Calculated properties

When orthorhombic erbium chromite (ErCrO3) (Pnma) is calculated with r²SCAN+U, the effective mass of holes in the a direction is 3.3 m_e, the effective mass of holes in the c direction is 3.9 m_e and the mh* (∥ b) is 4.2 m_e.
When monoclinic K4O4Os (C2/m) is calculated with HSE, the calculated lowest direct bandgap is 2.17 eV.
We ran r²SCAN on tetragonal yttrium palladium borocarbide (YPd2B2C) (I4/mmm) and found that its L* value is 66, its CIELAB a* is 4, its CIELAB b* is -1 and its CIELAB chroma is 4.
We ran r²SCAN on monoclinic Au2Pd3Zr2 (C2/m) and found that its mean Bader atomic volume of zirconium is 12.9 Å^3, its mean Bader atomic volume of palladium is 17.4 Å^3 and its mean Bader atomic volume of gold is 21.0 Å^3.